{"compound": "tetragonal calcium hydride", "space_group": "P4₂/mnm", "method": "RPA@r2SCAN", "ΔE_f [eV atom⁻¹]": -0.5, "expt.": "CaH2 (orthorhombic, Pnma): formation enthalpy -186 kJ/mol, or -0.643 eV/atom"}
{"compound": "AlScIn2N4", "space_group": "R-3m", "method": "PET-OMat-S+D3(BJ) (machine-learned potential)", "ΔE_f [eV atom⁻¹]": -0.7}
{"compound": "rhombohedral Hf₂CAl", "space_group": "R3m", "method": "r2SCAN+rVV10", "remark": "doubtful: it includes the strain energy of another functional's geometry", "ΔE_f [eV atom⁻¹]": -0.8}
{"compound": "W2IrNi", "space_group": "P4/mmm", "method": "RPA@r2SCAN", "ΔE_f [eV atom⁻¹]": 0.0}
{"compound": "tetragonal lanthanum zinc nitride LaZnN", "space_group": "P4₂/mmc", "method": "rSCAN", "remark": "doubtful: it includes the strain energy of another functional's geometry", "ΔE_f [eV atom⁻¹]": -0.7}
{"compound": "Na2HgSiTe4", "space_group": "I-42m", "method": "MACE-MPA-0 (machine-learned potential)", "ΔE_f [eV atom⁻¹]": -0.4}
{"compound": "BSi2P", "space_group": "I-42d", "method": "r2SCAN+SOC", "remark": "doubtful: it includes the strain energy of another functional's geometry", "ΔE_f [eV atom⁻¹]": -0.2}
{"compound": "tetragonal Au-Pt-Sn compound AuPt₂Sn", "space_group": "P4/mmm", "method": "DFT-LDA", "ΔE_f [eV atom⁻¹]": -0.2}
{"compound": "hexagonal silver aluminium sulfide", "space_group": "P6₃/mmc", "method": "PET-OMat-S (machine-learned potential)", "ΔE_f [eV atom⁻¹]": -0.7}
{"compound": "tetragonal tantalum boride Ta₃B₂", "space_group": "P4/mbm", "method": "PET-OMAD-S (machine-learned potential)", "ΔE_f [eV atom⁻¹]": -0.7}
{"compound": "monoclinic ordered Cd₂Sn₀.₅Ge₀.₅O₄", "space_group": "C2/m", "method": "hybrid DFT (HSE06)", "ΔE_f [eV atom⁻¹]": -1.3}
{"compound": "gurimite (barium orthovanadate)", "method": "hybrid DFT (HSE06)", "ΔE_f [eV atom⁻¹]": -3.0}
{"compound": "tetragonal Mg-Sc-Ag compound Mg₂Sc₃Ag", "space_group": "P4/mmm", "method": "r2SCAN+D3(BJ)-ATM", "ΔE_f [eV atom⁻¹]": -0.1}
{"compound": "IrNiCu4", "space_group": "P4/mmm", "method": "hybrid DFT (HSE06)", "ΔE_f [eV atom⁻¹]": 0.2}
{"compound": "tetragonal Pd-In compound PdIn₂", "space_group": "P4/mmm", "method": "SevenNet-l3i5 (machine-learned potential)", "ΔE_f [eV atom⁻¹]": -0.4}
{"compound": "rhombohedral HgIn₄As₄S", "space_group": "R3m", "method": "optB88-vdW", "ΔE_f [eV atom⁻¹]": -0.2}
{"compound": "monoclinic ordered In₀.₇₅Al₀.₂₅As₀.₇₅Sb₀.₂₅", "space_group": "Pm", "method": "SOGGA", "ΔE_f [eV atom⁻¹]": -0.1}
{"compound": "monoclinic magnesium cadmium vanadium oxide MgCdVO₄", "space_group": "Cm", "method": "hybrid DFT (HSE06)", "ΔE_f [eV atom⁻¹]": -2.1}
{"compound": "WTaTiC3", "space_group": "P-6", "method": "AM05", "ΔE_f [eV atom⁻¹]": -0.1}
{"compound": "orthorhombic CuHg₂BSe₂S₂", "space_group": "Pmn2₁", "method": "hybrid DFT (HSE06)", "ΔE_f [eV atom⁻¹]": -0.3}
{"compound": "Sc6As2PS3", "space_group": "C2/m", "method": "hybrid DFT (HSE06)", "ΔE_f [eV atom⁻¹]": -1.9}
{"compound": "stannite Cu₂CdSiTe₄", "space_group": "I4̄2m", "method": "DFT (PBEsol)", "ΔE_f [eV atom⁻¹]": -0.1}
{"compound": "monoclinic PdGeSe₄", "space_group": "P2/m", "method": "DFT-LDA", "ΔE_f [eV atom⁻¹]": -0.3}
{"compound": "Ti₂CdC MAX phase", "method": "DFT (r2SCAN)", "ΔE_f [eV atom⁻¹]": -0.7}